Computed values

Q: What does a dielectric-dependent hybrid with spin–orbit coupling give for AgTaO3/K0.5Na0.5SbO3 on GdScO3(001) (remark: this method failed a lab check: barrier for electrons)?
A: The electron barrier from the first layer into the second is -2.08 eV.

Q: What does r2SCAN+rVV10 give for BaF2(110) on top of Mg2Si(110), coincidence cell 3?
A: The work of separation is 1.07 J/m², the shortest distance across is 1.98 Å and the interface dipole is -2.69 eV.

Task: estimate the r2SCAN with HSE06 band edges result for Ti3Ta on amorphous HfSiO4 (remark: a learned potential made the glass; doubtful).
Answer: hole barrier 4.62 eV

Task: estimate the r2SCAN+rVV10 result for Pnma SrCaSi(100) on Cmc21 Al4CO4(110).
Answer: work of separation 1.73 J/m², shortest distance across 2.22 Å and interface dipole -1.68 eV

Task: estimate the r2SCAN+rVV10 result for Pm-3m YMg(100) on Fm-3m TiC(100).
Answer: work of separation 2.22 J/m², shortest distance across 2.39 Å and contact potential -1.61 eV

Task: estimate the r2SCAN+rVV10 result for monoclinic Al2O3(100) on top of BaMoO4(001).
Answer: work of separation 0.860 J/m², shortest distance across 2.02 Å and interface dipole 0.778 eV

Task: estimate the a dielectric-dependent hybrid with spin–orbit coupling result for an AgTaO3/Ba0.5Ca0.5TiO3 heterostructure grown on Ba0.5Ca0.5TiO3(001).
Answer: hole barrier from the first layer into the second 0.296 eV, computed first layer's gap 3.29 eV and computed second layer's gap 3.39 eV

Task: estimate the r2SCAN+rVV10 with HSE06 band edges result for SiSe2(110) with a HfN(100) overlayer (remark: this method failed a lab check: a barrier's change between two metals on one substrate).
Answer: electron barrier 0.194 eV and hole barrier 2.46 eV

Q: What does r2SCAN+rVV10 give for NaInSe2(10-14) on top of InP(110)?
A: The work of separation is 0.618 J/m², the shortest distance across is 2.61 Å and the interface dipole is -0.976 eV.

Q: What does r2SCAN+rVV10 give for SrSnO3(001) on top of Cu2O(110)?
A: The work of separation is 1.35 J/m², the shortest distance across is 1.86 Å and the interface dipole is -0.242 eV.

Q: What does r2SCAN+rVV10 with HSE06 band edges give for the SrIn2P2(10-10)/BaCu4S3(011) interface?
A: The valence offset (film less substrate) is 1.10 eV and the conduction offset (film less substrate) is 1.23 eV.

Q: What does r2SCAN+rVV10 give for Pt(111) on top of CuAl2(101), coincidence cell 2?
A: The work of separation is 4.53 J/m², the shortest distance across is 2.37 Å and the contact potential is 1.19 eV.